First-principles data

formula  symmetry  system  functional  result
Li3VO4·6H2O  R3, rhombohedral  -  r²SCAN  elastic constant (C11) 66.7 GPa; elastic constant (C12) 37.1 GPa; elastic constant (C13) 29.4 GPa; elastic constant (C33) 65.8 GPa; elastic constant (C44) 12.8 GPa; elastic constant (C14) 2.1 GPa
MnV2Te4  Fd-3m, cubic  -  r2SCAN with spin–orbit coupling  orbital moments (spins along a, Mn) 0.030 μB; orbital moments (spins along a, V) -0.061 μB; orbital moments (spins along a, Te) 0.013 μB
KNaAmF6  P-1, triclinic  -  r²SCAN  distance to the next valence band of its spin 0.01 eV; distance to the valence top of the other spin 1.47 eV
HfRuSb  F-43m  -  r²SCAN  colour CIELAB (L*) 61; colour CIELAB (a*) 13; colour CIELAB (b*) -22; colour CIELAB (C*) 26
EuB2S4  P21/c, monoclinic  -  r²SCAN  magnetic moment 1.0 μB per atom
BaCu4Si2  I4/mcm, tetragonal  -  r²SCAN  quadrupole coupling size (Cu) 13.0 MHz; highest NQR line (Cu) 6.50 MHz; field gradient Vzz (Si) 3.29 ×10²¹ V/m²; field gradient's asymmetry (Si) 0.86
La2HfIr4Si3  P-4m2, tetragonal  -  r²SCAN  states at Fermi level with spin-orbit coupling 0.38 per eV per atom; cohesive energy with spin-orbit coupling 6.40 eV/atom
Rb2Ag4S3  C2/m, monoclinic  -  r²SCAN  electron density of states mass 0.32 m_e; effective density of conduction states at 300 K 4.5e+18 per cm³; distance to the next conduction band 0.99 eV; hole mass 0.47 m_e; hole density of states mass 1.0 m_e; effective density of valence states at 300 K 2.5e+19 per cm³
HfNbMo14  Cmmm, orthorhombic  -  r²SCAN  absorption of a small sphere in water (400 to 700 nm) 9.6 μm²/μm³; absorption of a small sphere in water (700 to 1350 nm) 3.8 μm²/μm³
Rb3Pb2CeSe6  C2/m, monoclinic  -  r2SCAN+rVV10  electrons per atom (filled shells, Ce 4f) 1.0; band centre from the Fermi level (filled shells, Ce 4f) -0.79 eV; electrons per atom (filled shells, Se 4p) 4.7; band centre from the Fermi level (filled shells, Se 4p) -1.51 eV
CaMg3  Fm-3m  -  r²SCAN  wavelength (dip in reflectance) 390 nm; reflectance (dip in reflectance) 66 %
La2Ir4PdAs3  P-4m2, tetragonal  -  r²SCAN  states at Fermi level with spin-orbit coupling 0.31 per eV per atom
CsNiTc2O8  P-1  -  HSE  calculated gap of one spin 4.18 eV
ordered Rb2Mg0.5Cd0.5Pb  C2/m, monoclinic  -  r²SCAN  mean Bader basin volume (Rb) 35.4 Å³; mean Bader basin volume (Mg) 21.9 Å³; mean Bader basin volume (Cd) 45.6 Å³; mean Bader basin volume (Pb) 69.5 Å³
Cu8Zn2Al  Immm, orthorhombic  -  r²SCAN  reflectance (450 nm) 50 %; reflectance (550 nm) 75 %; reflectance (633 nm) 87 %; reflectance (650 nm) 88 %
K2BaHgAs2  Pmc21, orthorhombic  -  r2SCAN+rVV10  calculated band gap 0.0 eV
Na2HPO4·H2O  P-1, triclinic  -  r²SCAN  bulk modulus 44 GPa
CaPt2Al4  Pnma, orthorhombic  -  r²SCAN  mean Bader charge (Ca) 1.32 e; mean Bader charge (Pt) -3.77 e; mean Bader charge (Al) 1.56 e
Tl3Bi3NpS8  R-3m, rhombohedral  neptunium-237 Mössbauer spectra  r2SCAN+rVV10  isomer shift against NpAl2 (Np) -6 mm/s
K2MoCl6  C2/m, monoclinic  -  r2SCAN+U+rVV10  quadrupole coupling size (Mo) 7.59 MHz; highest NQR line (Mo) 2.13 MHz
Fe3Co  R-3m, rhombohedral  -  r²SCAN  absorption of a small sphere in water (400 to 700 nm) 14 μm²/μm³; absorption of a small sphere in water (700 to 1350 nm) 5.8 μm²/μm³
Sr2Au3Zn4Sn  P-4m2, tetragonal  -  r²SCAN  volume 22 Å³ per atom
ordered Mg1.5Zn3.5Cu  R-3m, rhombohedral  -  r²SCAN  resistivity times mean free path along worst axis 18.8 ×10⁻¹⁶ Ω m²
Fr2AgInCl6  Fm-3m, cubic  -  r2SCAN+rVV10  electron density of states mass 0.30 m_e; effective density of conduction states at 300 K 4.1e+18 per cm³; distance to the next conduction band 3.87 eV; hole mass 0.85 m_e; hole density of states mass 5.2 m_e; effective density of valence states at 300 K 2.9e+20 per cm³